## cubic HfO2 [Fm-3m]
r2SCAN meta-GGA results
remark: doubtful: it includes the strain energy of another functional's geometry
energy relative to the Pca21 phase: 75.27 meV atom⁻¹